Crystal, Case, Functional, Remark, ¹⁷O quadrupolar coupling constant C_Q [MHz], Asymmetry parameter η of the electric field gradient tensor
amorphous Ga-Zn oxide (Ga:Zn = 1:1), "O atom (bonded to 1 Ga and 2 Zn; 2.68 Å from the defect) at interstitial H (charge -1; as H on metal; nearest metals Ga at 1.6 Å, Zn at 1.7 Å, Zn at 2.7 Å, Ga at 2.7 Å and Ga at 3.2 Å)", r²SCAN, such values missed their lab check; a learned potential made the glass; usually not the lowest form at this charge; includes a lasting rearrangement of the glass, 4.38, 0.80
amorphous ternary oxide containing indium and gallium in a mole ratio of 1 to 1, "O atom (bonded to 2 In and 2 Ga; 2.79 Å from the defect) at interstitial H (charge +1; as a hydroxyl; nearest metals Ga at 2.4 Å, Ga at 2.7 Å, In at 2.8 Å, In at 2.8 Å and In at 2.8 Å)", r²SCAN, such values missed their lab check; a learned potential made the glass, -3.28, 0.51